DFT results

Q: What does r2SCAN+rVV10 give for the reaction Nb-O + HF → Nb-F + H-O of one molecule with one Nb-O bond in Nb₂O₅ (amorphous) (at a typical Nb–O–Nb linkage of 163°, breaking bond 2 Å, target Nb bonded to 6 O, leaving O to 2 Nb) (remark: a learned potential made the glass; the attacked bond doesn't fully break)?
A: The theoretical transition-state band gap at Γ is 3.10 eV and the theoretical zone-center band gap of the reacted supercell is 3.15 eV.

Q: What does PBEsol ΔSCF on r2SCAN+rVV10 geometries give for a Si atom (in C3H9Si; bonded to 3 C, and to As of the surface) of the adsorbed product of the step SiMe3(NMe2) → SiMe3* + NMe2* on bare InAs (110) substrate (coverage 0.64 × 10¹⁴ cm⁻²) (remark: its lab check passed, but had no case like this; the product may have lower forms)?
A: The Si 2p3/2 BE (vs. E_vac of the adsorbate-free surface, one-point calibration to experiment) is 104.92 eV.

Q: What does rev-vdW-DF2 give for the sublimation In2(C5H9O2)2(C4H9)4(s) → In2(C5H9O2)2(C4H9)4(g) (C5H9O2 has SMILES [O-]CC1CCCO1, C4H9 has SMILES [CH2-]C(C)C) (molecular crystal, P-1, Z = 1 per primitive cell, hypothetical packing taken from the Al analogue) (remark: this method missed its lab check on differences between like compounds; this functional's sublimation energies depend on the pseudopotentials)?
A: The magnitude of the static lattice energy (vibrations neglected) is 170.1 kJ/mol, the subl. enthalpy (298 K) is 167.3 kJ/mol, the cohesive energy of the crystal relative to unrelaxed molecules is 175.9 kJ/mol and the ΔE_relax (isolated molecule, crystal geometry → optimized geometry) is -5.8 kJ/mol.

Q: What does r2SCAN+rVV10 with HSE06 band edges give for Mo on Ge's site in Ge4Se3S (space group P-1) (an ordered alloy, on the 2i site with 1 S + 2 Se neighbours at a mean 2.53 Å) (remark: a charge may not be stable)?
A: The lowest thermodynamically stable charge state is -2 e.